Computed values

Task: estimate the LAK on r2SCAN geometries result for an O atom (bonded to 3 Ga at 1.82 to 1.99 Å) in amorphous InGaZnO4 quenched at 270 K/ps (defect-free, quenched sample 6) (remark: such values missed their lab check; a learned potential made the glass).
Answer: NQCC C_Q for ¹⁷O 5.39 MHz